When the etch step (*O)SiF3 + ClF3(g) → *OClF2 + SiF4(g) (ClF3 breaking the last Si-O back bond; once the site has reacted with 2 HF) on amorphous SiO2 with 4.1 F per nm² (at the Si that starts bonded to F at 1.56, F at 1.57, F at 1.57 and O at 1.60 Å, whose 1.60 Å bond breaks, 1.45 nm² cell) is calculated with HSE06-D3(BJ)//r2SCAN+rVV10 with a CCSD(T) cluster correction (remark: not checked against measurements; a better way to the gas may need less; one patch of a glass that a learned potential made; one site of one small amorphous model; the surface is metastable, as it has a lower form), the desorption energy of the gaseous product is 0.37 eV. When a Cl atom (bonded to Al, and to 2 Hf of the surface; Cl-Al 2.39 Å, Cl-surface Hf 2.53 to 2.80 Å) of intact adsorbed AlCl3 on clean m-HfO2(001) (adsorbate coverage of 0.95 per nm²) is calculated with r2SCAN+rVV10 (remark: the surface is metastable, as it has a lower form; at best metastable, as a reacted form is lower), the height above the adsorbate-free surface's top heavy atom is 1.0 Å. We ran HSE06 on interstitial C in silicon (N↑ − N↓ equivalent to 1 μB at q = +1 and 0 μB at q = 0) and found that its transition level above valence band (+1/0) is 0.32 eV and its transition level below conduction band (+1/0) is 0.82 eV. In the lab, Si (Fd-3m) shows a defect level above the valence band of 0.28 eV (for C, donor, interstitial carbon (split-interstitial)) and a defect level below the conduction band of 0.9 eV (for C, donor (+/0), interstitial). We ran r2SCAN on interstitial Ir in 4H-silicon carbide (4H polytype, charge +3, atom: Ir with 6 C at 2.18 to 2.21 Å and 6 Si at 2.20 to 2.69 Å, part of the defect) and found that its Bader charge of Ir (ground state) is -0.12 e. When an ordered alloy formed by replacing 1 out of every 16 Mo atoms with Cr in molybdenum (Im-3m, cubic) (Mo15Cr cell in Pm-3m, no net charge, uniaxial-stress tension in [100], other stress components zero) is calculated with RPBE (remark: not checked against measurements; earlier instabilities weren't tested), the ideal tensile strength (first peak of the true stress) is 26.3 GPa, the engineering tensile strain at the peak stress is 12.5 % and the change in the ideal tensile strength from the pure host's is -4.1 %. We ran r2SCAN+rVV10 on the band of the bend of OH bonded to two Al (the 2nd highest in wavenumber of 4 such; one mode per cell) at the reacting site after the step O-SiMe3* + ZnEt2 → O-ZnEt* + SiMe3Et (earlier: SiMe3(NMe2) binds at O-H and loses NMe2 as HNMe2) on hydroxylated α-Al2O3(0001) slab bearing 15.3 bridging OH per square nanometer of surface (1.4 nm² supercell) (remark: the product may have lower forms) and found that its share of the named motion in the band is 80 %. We ran harmonic transition-state theory on optB88-vdW//rev-vdW-DF2 on the decomposition of surface-bound RuOF4 to surface-bound RuOF3 and F on Ru(0001) with 15.7 coadsorbed Zn atoms per nm² (1.02 nm² surface supercell) (remark: the same calculation in rev-vdW-DF2 missed its lab check on clean surfaces' barriers; the barrier may be far too high, as the path may not begin at the reactant's lowest pose; may be too fast, as any rise to the separated fragments isn't counted) and found that its log10 of the reaction probability per collision from the gas (300 °C) is 0.0. When an ordered monolayer of the thiol C6HF5S (R-SH → RS* + H*, R = pentafluorophenyl, H* on a surface anion) on bare AlN(10-10) surface (4.32 molecules/nm², 2 per cell) is calculated with BEEF-vdW on rev-vdW-DF2 geometries (remark: this kind of calculation missed its lab check; such changes were mostly too negative), the change in work function on coating (the step in the vacuum level, with no band bending) is 1.19 eV. We ran r2SCAN on an In atom (with a share of the trapped electrons; neighbours O at 2.12, 2.21, 2.22 and 2.34 Å; H at 2.11 Å; nearest metal Ga at 2.53 Å; 1.82 Å from the defect) at an O vacancy holding one H (charge -1; as H on metal; the missing O was bonded to 2 In and 1 Ga; nearest metals Ga at 1.7 Å, In at 1.8 Å, In at 2.2 Å, Ga at 3.1 Å and Ga at 3.4 Å) in amorphous In-Ga-Zn-O (In:Ga:Zn = 3:2:1) (remark: not checked against measurements; a learned potential made the glass; it may ionize in a larger cell; metals trap two of the electrons, and in HSE06 such forms are almost never as stable as charge +1; without the cell's charged background, about 0.2 eV higher per unit of positive charge; with the core hole its sign may differ) and found that its initial-state In 1s binding-energy shift (relative to its element's mean in the defect-free film) is 0.04 eV and its initial-state In 1s binding-energy shift (relative to the same atom without the defect) is 0.32 eV.